Simulation summary

When the trigonal PtSe<sub>2</sub> (0001)/tetragonal CuGaS<sub>2</sub> (101) interface is calculated with r2SCAN+rVV10 (remark: this method failed a lab check: work of separation), the separation work is 0.343 J/m^2.